Simulation summary

[r2SCAN+rVV10] Ho-substituted polar orthorhombic Hf0.5Zr0.5O2 with Ho on 12.5% of cation sites and 3.12% of the O sites vacant to compensate it, zero pressure, single Hf14Zr14Ho4O62 SQS realization, lowest switching path found with all atoms free to move independently, 32 f.u. (remark: 4f levels left out): V/N_cation at the transition state = 34.03 Å^3, theoretical band gap (at the transition state) = 3.9 eV
[HSE] monoclinic InGaZnO4 (space group P2/m, monoclinic), complex of a Li dopant on a Zn site and a Sn dopant on a Ga site (Li_Zn–Sn_Ga), Ga and Zn ordered in rows, charge +1, spin 1/2, about C1 symmetry, nucleus: Sn with 5 O at 1.96 to 2.08 Å, part of the defect, 4.14 Å from the atom with the most spin (remark: the isotropic part lacks core polarization): isotropic component of the tin-119 hyperfine tensor = 9.61 MHz, anisotropic ¹¹⁹Sn hyperfine coupling constant b (A∥ = a + 2b) = -0.42 MHz
[HSE] monoclinic ZrO2 (space group P21/c, monoclinic), complex of an Al dopant on a Zr site and a La dopant on a Zr site (Al_Zr–La_Zr), energetically preferred configuration in each charge state (remark: not checked against measurements): relaxation volume for q = -2, E_F at the VBM = 8.0 Å^3, Ω_rel for q = -2 with E_F at the conduction-band minimum = 9.2 Å^3, dE_f/dε_∥ ((001) biaxial strain, tension positive, charge state -2, E_F = E_VBM) = -127 meV/%, ∂E_form/∂ε for [100] uniaxial loading with free lateral relaxation, tensile strain positive, charge -2, Fermi energy at the VBM = -120 meV/%
[GGA-PBEsol] Pt at the Σ9 (221)[1-10] symmetric tilt grain boundary in bcc Mo, one solute atom per 0.89 nm² (remark: only its sign in r2SCAN was checked against measurements): Rice-Wang ΔW_sep per solute, most favorable free-surface site on either side of the fracture (< 0 embrittling) = 0.02 eV